Simulation summary

Calculations on ScNbO4 in P-4m2 with GGA-PBE (remark: doubtful: it includes the strain energy of another functional's geometry) yield a ΔHf of -2.94 eV atom⁻¹.